Q: What does HSE06 on r²SCAN geometries give for an O atom (bonded to 3 Ga; 2.74 Å from the defect) at interstitial H (charge -1; as a hydroxyl; nearest metals Ga at 2.4 Å, Ga at 2.5 Å, Ga at 2.8 Å, Ga at 3.0 Å and Ga at 3.0 Å) in amorphous Ga$_2$O$_3$ (remark: such values missed their lab check; a learned potential made the glass; metals trap two of the electrons; includes a lasting rearrangement of the glass)?
A: The electric quadrupole coupling constant C_Q of the O-17 nucleus is 7.17 MHz.

Task: estimate the HISS result for Sn on C's site next to a vacancy of C in C [Fd-3m] (net spin 2 μB at charge 0 and 1 μB at charge -1) (remark: such values missed their lab check).
Answer: vertical transition energy for radiative electron capture, initial charge state 0 3.42 eV, optical ionization energy (vertical) for electron detrapping from charge -1 3.51 eV, vertical luminescence energy for valence-band hole capture, initial defect charge -1 2.51 eV and vertical photoionisation energy for hole release from charge state 0 2.60 eV

Task: estimate the PBEsol result for w-GaN:In with In at 8.33% of cation sites ((0001) epitaxial film, -2% biaxial strain, alloy modeled by one Ga$_{44}$In$_4$N$_{48}$ SQS, polarization reversal of 48 formula units along the lowest path found without constraints) (remark: not checked against measurements).
Answer: polarisation switching barrier 121.6 meV per formula unit

Q: What does transition-state theory on rev-vdW-DF2//r²SCAN+rVV10 give for the etch step (*O)SiF3 + HCl(g) + NH3(g) → *OH + NH3(g) + SiClF3(g) (HCl breaking the last Si-O back bond, with NH3 as the proton's relay; once the site has reacted with 2 HF) on single-silanol-terminated (101) surface of α-cristobalite SiO$_2$ with a hydroxyl density of 4.9 nm⁻² (periodic slab with a lateral area of 1.63 nm²) (remark: r2SCAN+rVV10 missed its lab check on barriers; a higher saddle may lie on the way; a proton is already shared or passed in the adsorbed state; the products lie above the transition state; the saddle covers only a later part of the step)?
A: The decadic logarithm of the barrier-crossing rate constant in s⁻¹ from the adsorbed state at 25 °C is -11.9, the decadic logarithm of the barrier-crossing rate constant in s⁻¹ from the adsorbed state at 250 °C is -1.5 and the decadic logarithm of the barrier-crossing rate constant in s⁻¹ from the adsorbed state at 600 °C is 4.1.

Task: estimate the harmonic transition-state theory on RPBE//rev-vdW-DF2 result for the reaction Ni(iPr-amd)2* → Ni(iPr-amd)* + iPr-amd* on Al/Ni-terminated NiAl(110) precovered with 12.2 Al per nm² (1.64 nm² cell, iPr-amd: N,N'-diisopropylacetamidinate) (remark: the saddle has no imaginary mode on a rigid slab; the surface itself rearranges; may be too fast, as any rise to the separated fragments isn't counted).
Answer: log10 of the reaction probability per incident gas molecule at 300 °C -6.6

Q: What does r²SCAN give for an O atom (neighbours Ga at 1.88 Å (which has 4 O), In at 2.08 Å (5 O), Zn at 2.16 Å (4 O), In at 2.28 Å (6 O); 2.06 Å from the defect) at an O vacancy (charge +2; the missing O was bonded to 1 In, 1 Ga and 1 Zn; nearest metals Zn at 1.8 Å, Ga at 2.0 Å, In at 2.6 Å, In at 3.3 Å and In at 3.4 Å) in non-crystalline In–Ga–Zn oxide with [In]:[Ga]:[Zn] = 3:1:2 (remark: such values missed their lab check; a learned potential made the glass; the structure isn't a minimum in HSE06)?
A: The electric quadrupole coupling constant C_Q of the O-17 nucleus is 3.49 MHz and the η (EFG) is 0.72.

Task: estimate the r²SCAN result for H-decorated O vacancy near the interface of amorphous SiO$_2$ on amorphous InGaZnO$_4$ (d$_{int}$ = 2.2 Å (in a-InGaZnO$_4$, from interface #2)) (remark: one site in one model; includes a wider rearrangement of the stack; an unsure charge correction; a lower structure may be missing; the passivant doesn't stay bonded at the defect; binding against interstitial H probably comes from the glass's unlike sites, not an attraction; not checked against measurements).
Answer: E$_b$ (positive if bound) vs. interstitial H 6.0 Å into amorphous InGaZnO$_4$, E$_F$ at mid-gap of amorphous InGaZnO$_4$ 0.51 eV

Q: What does r²SCAN give for an O atom (bonded to 1 In and 2 Ga; 3.49 Å from the defect) at an O vacancy (charge +2; the missing O was bonded to 1 In and 2 Ga; nearest metals In at 2.2 Å, Ga at 2.4 Å, Ga at 2.8 Å, In at 2.9 Å and In at 3.4 Å) in amorphous indium gallium oxide with an atomic In:Ga ratio of 1:1 (remark: not checked against measurements; a learned potential made the glass; includes a lasting rearrangement of the glass; without the cell's charged background, about 0.2 eV higher per unit of positive charge; with the core hole its sign may differ)?
A: The initial-state contribution to the O 1s binding energy shift from the average over O atoms in the defect-free film is 0.37 eV and the O 1s BE shift (initial state only, same atom, defective minus pristine) is 0.07 eV.

Task: estimate the PBEsol result for the band of the rock of CH3 bonded to Si (mixed with the antisymmetric Si-C stretch of CH3 bonded to Si; bend of SH bonded to Ge; the 2nd highest in wavenumber of 3 such; 2 modes per cell) at the reacting site after the step S-H* + SiMe3(NMe2) → S-SiMe3* + HNMe2 on Ge(100)-(2×1) with 0.5 ML SH and 0.5 ML H (one of each on every dimer, SH all on one side of the row) (lateral cell size 1.3 nm²) (remark: not checked against measurements; the product may have lower forms; rough, from few k-points).
Answer: I$_{IR}$ per cell (in-plane, x + y) 28 km/mol

Task: estimate the harmonic transition-state theory on r²SCAN+rVV10//rev-vdW-DF2 result for the dissociation of adsorbed N$_2$H$_4$ into NH$_2$NH* and H* on Ru(10-15) bearing 1.2 2,4-dimethylpentadienyl per nm² (1.69 nm² cell, dmpd: 2,4-dimethylpentadienyl) (remark: the same calculation in rev-vdW-DF2 missed its lab check on clean surfaces' barriers; any barrier to entering the layer is left out).
Answer: common logarithm of the reaction probability per surface collision from the gas phase at 300 °C, layer blocking not included 0.0

Task: estimate the r²SCAN+rVV10//rev-vdW-DF2 result for solid Nd(C12H22NO2)3 (C12H22NO2 has SMILES CCC(C=C([O-])C(C)(C)C)=NCCOC) (molecular solid, space group: P-1, formula units per primitive cell: 2) (remark: the same calculation in rev-vdW-DF2 missed its lab check on differences between like compounds).
Answer: ΔH$_{subl}$ at T = 298 K 192.2 kJ/mol

Task: estimate the PBEsol on HSE06 geometries result for the Ir interstitial in β-Si$_3$N$_4$ (charge +1, spin 1, about S6 symmetry, nucleus: N with 3 Si at 1.76 Å and 1 Ir at 2.46 Å, 2.46 Å from the atom with the most spin, mean of 6 alike).
Answer: a$_{iso}$(¹⁴N) 9.29 MHz, ¹⁴N dipolar HFCC A$_{dip}$ (A∥ = A$_{iso}$ + 2A_dip) 2.18 MHz, ¹⁴N quadrupole coupling constant e²qQ/h -0.90 MHz and Voronoi spin population of the atom 0.082 electrons

Task: estimate the HSE06 (partly with r²SCAN force constants) + T-matrix and Boltzmann transport result for a C dopant on an Al site in α-Al$_2$O$_3$ (charge state -1, free-carrier scattering neglected, defect concentration 1 × 10²⁰ cm⁻³, directionally averaged) (remark: the same calculation in r2SCAN missed its lab check on dopants that give free carriers).
Answer: lattice thermal conductivity κ$_L$ at room temperature in the mass-only approximation for defect scattering 36.5 W m⁻¹ K⁻¹

Task: estimate the r²SCAN-D4/SMD//B3LYP-D4 with no outer waters result for the aqueous conversion of [Sn(C5H7O2)(OH)(H2O)] (distorted seesaw, singlet, ligand bound by 2 carbonyl O) to [Sn(C5H7O2)(OH)] (trigonal pyramidal, singlet, ligand bound by 2 carbonyl O) (balanced by liquid water; ligand, in any protonation state: acetylacetonate) (remark: not checked against measurements).
Answer: ΔG° at 25 °C -8.0 kJ/mol

Q: What does RPBE//rev-vdW-DF2 give for the ALD surface step CH$_3$CH$_2$OH* + F* → CH$_3$CH$_2$O* + HF* on Rh(111) with 9.9 nm⁻² of preadsorbed F (simulation cell of 1.01 nm² in the surface plane)?
A: The activation energy relative to the separately adsorbed reactants is 0.68 eV.

Task: estimate the LDA on PBEsol geometries result for randomly distributed Ti_Si substitutional defects in TiSi [No. 62] (defect concentration 6% on the Si sublattice, 3.1 per 100 sites overall, FM starting configuration) (remark: relaxed without spin).
Answer: site-averaged absolute magnetic moment 0.00 Bohr magnetons and maximum absolute atomic magnetic moment 0.00 Bohr magnetons

Q: What does PBEsol on rescaled r²SCAN geometries give for a free-standing (110) nanofilm (thickness 2.27 nm) of MoSi$_2$ [No. 139] (number of atomic layers N = 10) (remark: this method missed its lab check on elements' work functions)?
A: The work function Φ is 4.22 eV.

Task: estimate the HSE06 on r²SCAN+rVV10 geometries result for magnesium and hafnium co-doped Al$_{0.75}$Sc$_{0.25}$N, rocksalt phase, at 4.17% and 4.17% of the cation sites, respectively (cell and ions relaxed to zero stress, single Al$_{32}$Sc$_{12}$Hf$_2$Mg$_2$N$_{48}$ SQS cell) (remark: this method missed its lab check).
Answer: calculated band gap E$_g$ (counting any defect levels) 2.76 eV

Q: What does HSE06 (partly with r²SCAN force constants) + T-matrix and Boltzmann transport give for the Fe interstitial in ZnInGaO$_4$ [No. 160] (modeled as ordered, net defect charge +3 e, 2S = 5, defects at 1 × 10²⁶ m⁻³, scattering by free carriers omitted) (remark: the same calculation in r2SCAN missed its lab check on dopants that give free carriers; the defect's scattering is probably a little low; leaves out scattering by the defect's spin or reorientation; the real, disordered material conducts heat much less well)?
A: The average phonon-defect relaxation rate 1/τ at 1.5 THz, force-constant change only is 10 ns⁻¹.

Q: What does RPBE//r²SCAN+rVV10 give for the reaction Al(NMe2)* + F* + Ga(NMe2)3(g) → Al(NMe2)2* + GaF(NMe2)2(g) at a top Al atom (originally bonded to 5 F) on (11-20) facet of α-AlF$_3$ (lateral cell area of 1.39 nm²) (remark: not checked against measurements; a state may be metastable)?
A: The ΔE of ligand uptake is 0.78 eV.

Q: What does optB88-vdW//rev-vdW-DF2 give for SiH$_3$N(CH$_3$)$_2$(ads) → SiH$_2$N(CH$_3$)$_2$(ads) + H(ads) on Si-terminated CoSi$_2$(111) at a Cp precoverage of 4.0 nm⁻² (simulation cell of 1.49 nm² in the surface plane) (remark: the same calculation in rev-vdW-DF2 missed its lab check on clean surfaces' barriers; an adsorbed state may be short-lived; the layer has a lower arrangement that the search missed; the saddle has no imaginary mode on a rigid slab; the layer rearranges into a higher form than its reference, and a lower one may exist)?
A: The reaction barrier measured from the adsorbed reactant is 1.31 eV.

Task: estimate the optB86b-vdW on r²SCAN geometries result for a Mg dopant on a Pd site in Pd$_2$Si [No. 189] (most stable of the symmetry-inequivalent sites) (remark: not checked against measurements).
Answer: heat of solution of magnesium (references: bulk Mg and bulk Pd) 0.04 eV

Task: estimate the HISS result for a pair made of a C-site vacancy and a P dopant on a C site in 4H-SiC [No. 186] (C_k–C_k site pair, M(q = +3) = 0 μ_B, M(q = +2) = 1 μ_B) (remark: the pair isn't bound at some charges; such values missed their lab check).
Answer: emission FWHM at 0 K for electron capture in charge state +3 0.38 eV and PL FWHM (0 K, hole capture, initial charge +2) 0.43 eV

Q: What does LAK with a full core hole on r²SCAN geometries give for an O atom (neighbours Ga at 1.91 Å (which has 4 O), Zn at 1.96 Å (4 O), In at 2.24 Å (6 O), In at 2.33 Å (6 O); 2.3 Å from the defect) at an O vacancy (charge +2; the missing O was bonded to 1 In and 2 Ga; nearest metals In at 2.0 Å, Ga at 2.6 Å, Ga at 2.7 Å, Zn at 3.1 Å and Zn at 3.3 Å) in non-crystalline In–Ga–Zn oxide with [In]:[Ga]:[Zn] = 2:1:1 (broadened by 1 eV, energy scale aligned to the experimental peak of ZnO) (remark: such values missed their lab check; a learned potential made the glass)?
A: The O K-edge absorption onset at a cross section of 0.25 Mb is 531.51 eV, the normalized first moment of the O K-edge XAS spectrum over 528–548 eV is 538.59 eV, the E$_{peak}$ (O K-edge XAS, peak 1 of 4) is 532.8 eV, the O K-edge XAS peak position (peak 2 of 4) is 538.8 eV, the O K-edge XANES peak position (peak 3 of 4) is 541.3 eV and the energy of the 4th of 4 peaks in the oxygen K-edge X-ray absorption spectrum is 545.8 eV.